Computed values

Q: What does DD-PBE0 give for interstitial Cl in amorphous In-Ga-Zn oxide (In:Ga:Zn = 1:1:2) (at a site where it rests at charge -1 as a chloride ion, with Cl bonded to Zn at 2.29 Å, Zn at 2.46 Å, Fermi level at the conduction band minimum, against ½Cl2) (remark: a learned potential made the glass; not checked against measurements; one site in one model)?
A: The defect formation energy, q = -1 is -1.27 eV.

Q: What does r2SCAN give for Ca substituting for In at the I2 intrinsic stacking fault on (0001) in InN in P6₃mc, no. 186 (charge -1) (remark: not checked against measurements)?
A: The dopant segregation energy at the site closest to the fault plane, taken from the side of the polar fault with the lower dopant energy, negative values meaning segregation is favored is 0.128 eV and the dopant segregation energy at the most favorable site near the fault, taken from the side of the polar fault with the lower dopant energy, negative values meaning segregation is favored is 0.057 eV.

Task: estimate the r2SCAN + a Boltzmann size-effect model result for Fe2P-type Pd₂Si ((10-11) top surface, current in that plane and perpendicular to [-12-10], single crystal with fully diffuse surfaces) (remark: not checked against measurements; its bulk resistivity comes from a calculation that missed its lab check; the phonons aren't converged).
Answer: 295 K resistivity of a square nanowire, 5 nm × 5 nm cross-section 61.0 uOhm cm, 295 K resistivity of a square nanowire, 10 nm × 10 nm cross-section 41.4 uOhm cm and 295 K resistivity of a square nanowire, 20 nm × 20 nm cross-section 31.7 uOhm cm

Task: estimate the PBEsol result for Ti on Hf's site next to a vacancy of Hf in HfO2 in Pca21 (in the lowest form on its migration path) (remark: a rival form or path lies close; not checked against measurements).
Answer: relaxation volume for q = -4, E_F at the VBM 7.8 Å^3 and charge-state -4 relaxation volume, Fermi level pinned to the conduction band edge 0.4 Å^3

Task: estimate the B2GP-PLYP-D3(BJ)//ωB97X-D3(BJ) result for the gas-phase dissociative electron attachment e⁻ + MeCHO → CH3CO⁻ + H (parent molecule: acetaldehyde) (remark: not checked against measurements).
Answer: thermochemical onset at 0 K 3.38 eV

Task: estimate the rev-vdW-DF2 result for the reaction CH3C(CH3)OH* → CH3C(CH2)OH* + H* on Ru(0001) (remark: this method missed its lab check).
Answer: forward barrier E_a,fwd, referenced to the adsorbed reactant 0.47 eV

Task: estimate the HSE06-D3(BJ)//r2SCAN+rVV10 result for the reaction O-H* + MoCl5 → O-MoCl4* + HCl at a full inhibitor layer of acetic acid (bound by AcOH + OH* → C2H3O2* + H2O; 4.5 per nm²), less one molecule per cell, on hydroxylated monoclinic ZrO₂(1̄11) with 4.5 bridging OH nm⁻² (1.33 nm² cell) (remark: not checked against measurements).
Answer: reaction energy with the products still adsorbed, referenced to the separated reactants -1.81 eV and ΔE_r for non-interacting reactants going to non-interacting products -1.42 eV

Task: estimate the rev-vdW-DF2//r2SCAN+rVV10 result for the reaction H2S(g) → SH* + H* (dissociative adsorption) at two atoms of one trimer (bare As and bare As) on bare InAs(111)B surface in its (2×2) phase (1.92 nm² cell) (remark: not checked against measurements; other bonds change too).
Answer: overall reaction energy, from the separated reactants to the product 1.06 eV

Q: What does PBE0-D3(BJ)//ωB97X-D3(BJ) give for gaseous NiF⁻ (triplet, anion of: nickel monofluoride) (remark: the singlet is spin-contaminated, so the true gap is probably about twice this; a ground state's spin is unsure)?
A: The singlet–triplet electronic energy gap (E_S − E_T) is 0.27 eV.

Task: estimate the r2SCAN+rVV10 result for the etch step (*Si)2(*SiCl)Si• + XeF2(g) → (*Si)2(*SiCl)SiF + XeF(g) (the dangling bond taking F from XeF2) on Si(100)-(2×1), with one Cl on each dimer atom (1.18 nm² cell).
Answer: ZPE contribution to the overall reaction energy (reactants and products both separated) 0.00 eV

Q: What does DD-RSH-CAM give for an I substitutional on C in 3C-SiC in F4̄3m, no. 216?
A: The 300 K emission peak width (FWHM) for capture of a VBM hole by the +2 charge state is 0.25 eV.

Task: estimate the LAK ΔSCF on r2SCAN geometries result for an O atom (neighbours Ga at 1.83 Å (which has 4 O), Zn at 1.95 Å (4 O), Zn at 2.03 Å (5 O), In at 2.19 Å (5 O); 3.55 Å from the defect) at interstitial H (charge -1; as H on metal; nearest metals Zn at 1.7 Å, In at 1.9 Å, In at 2.9 Å, Zn at 3.1 Å and In at 3.5 Å) in amorphous In-Ga-Zn-O (In:Ga:Zn = 5:1:3) (remark: not checked against measurements; a learned potential made the glass; usually not the lowest form at this charge; includes a lasting rearrangement of the glass; without the cell's charged background, about 0.2 eV higher per unit of positive charge).
Answer: ΔBE(O 1s) relative to the O mean in the defect-free film 0.41 eV

Q: What does ωB97M-V/SMD//B3LYP-D4 give for the first intermediate in the aqueous cleavage of the Ge-Ge bond of GeH2(GeH3)-GeH3 (a cluster model of germanium) by F⁻ with NH4⁺ (3 further explicit waters, etchant at 1 mol/L, its parts already together, direct path with no adduct; at this point: with the bond broken and a new group on the center)?
A: The Wiberg bond index of the Ge–Ge bond to the leaving group is 0.08, the charge of the central Ge in Knizia's intrinsic atomic orbital scheme is 0.66 e, the IAO-derived partial atomic charge on the Ge being displaced is -0.32 e and the WBI of the newly formed Ge–F bond is 0.47.

Task: estimate the PBEsol result for P21/c Hf₀.₅Zr₀.₅O₂ with 3.12% of the cations replaced by Ba, charge-balanced by O vacancies at 1.56% site concentration (clamped to the polar phase's (001) plane at -2% biaxial strain, in its own lowest orientation, one quasi-random Zr16Hf15BaO63 cell) (remark: not checked against measurements).
Answer: average clamped static dielectric constant 18.8, clamped out-of-plane static dielectric constant with the long axis normal to the film and the 2-fold axis in-plane 16.3, average ion-clamped dielectric constant ε_∞ 5.17, smallest principal component of the clamped static dielectric tensor 15.9, second-largest principal static permittivity at constant strain 20.1 and largest principal static dielectric constant at fixed strain 20.6

Q: What does transition-state theory on HSE06-D3(BJ)//r2SCAN+rVV10 give for the reaction Ru(CO)3(tmm·H)* + H2 → Ru(CO)2(tmm·H)(H2)* + CO on methylated amorphous SiO2 (a model of SiOCH), with 2.8 Si-CH3 and 1.4 OH per nm², carrying the product of O-H* + Ru(tmm)(CO)3 → O-Ru(CO)3(tmm·H)* (1.45 nm² cell, gas at 10 Pa) (remark: not checked against measurements; a lower path may exist; one patch of a glass that a learned potential made; the precursor's own reaction is doubtful; the slab may have a lower form; with estimated vibrations)?
A: The common logarithm of the net per-site reaction rate in s⁻¹ at 150 °C, competition from other reactions ignored is -15.5, the common logarithm of the net per-site reaction rate in s⁻¹ at 250 °C, competition from other reactions ignored is -12.0, the common logarithm of the net per-site reaction rate in s⁻¹ at 350 °C, competition from other reactions ignored is -9.6 and the common logarithm of the net per-site reaction rate in s⁻¹ at 450 °C, competition from other reactions ignored is -7.9.

Q: What does r2SCAN-D4//ωB97X-D3(BJ) give for electron-impact ion-pair formation from gas-phase Cu(OH)₂ yielding Cu(OH)⁺ and OH⁻ (remark: not checked against measurements)?
A: The thermochemical onset at 0 K is 10.96 eV.

Q: What does r2SCAN-D4//ωB97X-D3(BJ) give for the gas-phase dissociative electron attachment e⁻ + Hf(NMe2) → Hf + NMe2⁻ (remark: not checked against measurements; an atom's spin-orbit lowering may be too small)?
A: The thermochemical onset at 0 K is 3.44 eV.

Task: estimate the PBEsol result for Ce:HfO₂, tetragonal P42/nmc, 6.25% cation-site substitution, dopants ordered into adjacent cation planes in turn perpendicular to the polar-phase b axis (stress-free, Hf30Ce2O64 cell) (remark: not checked against measurements).
Answer: average ion-clamped dielectric constant ε_∞ 5.36

Q: What does r2SCAN on r2SCAN+rVV10 geometries give for a C atom (bonded to H and 2 C; one of 5 alike) of intact adsorbed aniline on bare CoSi₂(111) slab whose topmost trilayer is Si–Co–Si (coverage 0.91 per nm²)?
A: The ground-state q_Bader(C) is 0.01 e, the final-state partial charge on C from Bader analysis, including the charge of the core hole is -1.26 e, the ΔN_Bader of the adsorbate (core-hole state minus ground state, overestimates charge transfer) is 0.64 and the spread of initial-state C 1s binding-energy shifts over like sites (maximum minus minimum) is 0.24 eV.

Task: estimate the ωB97M-V//r2SCAN+rVV10 result for H₂S adsorbed on fluorinated α-Al₂O₃(11̄02) with 8.2 terminal F and 8.2 bridging F per nm² (coverage 0.82 per nm², intact) (remark: not checked against measurements; the surface is metastable, as it has a lower form; a bond of the surface opens).
Answer: adsorption energy (negative if bound) -0.42 eV

Q: What does RPBE//r2SCAN+rVV10 give for the reaction ZnCl2(PMe3)* + PMe3(g) → ZnCl2(PMe3)2* at a top Zn atom (originally bonded to 3 O) on bare wurtzite ZnO(10-10) (1.34 nm² cell) (remark: not checked against measurements; a state may be metastable)?
A: The ligand-uptake reaction energy is -0.12 eV.

Task: estimate the rev-vdW-DF2//r2SCAN+rVV10 result for the reaction Ru(tmm)(CO)3 → Ru(tmm)(CO)2* + CO* (Ru(tmm)(CO)3 = tricarbonyl(trimethylenemethane)ruthenium) at a full inhibitor layer of acetylacetone (enol) (bound by Hacac → C5H7O2* + ½ H2; 2.7 per nm²) on bare Co(0001) slab (1.47 nm² cell) (remark: not checked against measurements; from a constrained structure, not a true saddle; the inhibitors move aside, over an unknown barrier).
Answer: transition-state level, with the zero of energy at the separated reactants 1.48 eV, activation barrier from the adsorbed state 1.92 eV and transition-state destabilization by the inhibitor (positive if raised), inhibited minus uninhibited surface at their respective best sites 3.89 eV

Task: estimate the harmonic transition-state theory on r2SCAN+rVV10//rev-vdW-DF2 result for dissociation of adsorbed AlF₃ into AlF₂* and F* on Al-terminated Al₃Ta(110) (remark: the same calculation in rev-vdW-DF2 missed its lab check on barriers).
Answer: log10(k_1/s⁻¹), forward step, T = 200 °C 3.9, log10(k_1/s⁻¹), forward step, T = 300 °C 5.7, log10(k_1/s⁻¹), forward step, T = 400 °C 6.8, log10 of the backward rate constant in site⁻¹ s⁻¹ at 300 °C and unit coverages 13.1 and log10 of the reactive sticking probability at 300 °C 0.0

Q: What does optB88-vdW//rev-vdW-DF2 give for the reaction MoH2Cp2* → MoH2(Cp)* + (Cp)* on Si-terminated tetragonal MoSi2(112) (remark: the same calculation in rev-vdW-DF2 missed its lab check; DFT didn't follow the whole path)?
A: The forward barrier E_a,fwd, referenced to the adsorbed reactant is 1.18 eV and the energy of the activated complex relative to the reactant in the gas phase is -0.23 eV.